First-principles data

We ran r2SCAN on the (001) surface of VAu8 (I4/mmm) (6.0 Å film) (remark: not the ground state) and found that its density of states within about 0.2 eV of the Fermi level is 0.489 states/eV per atom, its spin polarisation near the Fermi level is 28.02 % and its largest spin moment on one atom is 2.796 μB.
We ran PET-OMAD-S (machine-learned potential) on CaZnSe₂ (Cmmm, no. 65) and found that its highest zone-centre vibration of the computed cell is 244.2 cm⁻¹.
We ran HSE06 on the neutral point defect V_Zr (site 1 of 2) in Cr₂TiZr₂N₅ (R3m, no. 160) (simulation box of 40 atoms) (remark: not the ground state; doubtful: the k-mesh, or the interpolation on it, may be too coarse) and found that its net spin moment of the cell is 18 μB.
We ran r2SCAN on the neutral point defect V_Ga (next to 4 P) in In₅Ga₂P₅As₂ (Imm2, no. 44) (28 atoms per supercell, pure elements as reference) and found that its formation energy is 4.64 eV.
We ran PBEsol+D3(BJ) on Al substituting for C (site 1 of 3) in Ge2Si3C3 (Pm) (1 in 12) (remark: doubtful: it includes the strain energy of another functional's geometry) and found that its substitution energy is 1.78 eV.
When the point defect As_Bi (site 2 of 2) in SrBiO₃ (C2/c, no. 15) (1 of 8 replaced) is calculated with DD-RSH-CAM, the computed widest gap near the Fermi level is 1.724 eV and the computed gap between filled and empty levels is 1.724 eV.
We ran HSE06 on a (110) surface slab of MgZr₂Pt (slab thickness of about 12 Å) and found that its density of states within about 0.2 eV of the Fermi level is 0.494 states/eV per atom.
We ran r2SCAN on the point defect In_Pt (site 3 of 3) in VPt₃Se₅Te₃ (P3m1, no. 156) (1 of 9 replaced) and found that its density of states within about 0.4 eV of the Fermi level is 0.416 states/eV per atom, its spin polarisation near the Fermi level is 37.71 %, its net spin moment of the cell is 4.549 μB and its largest spin moment on one atom is 1.901 μB.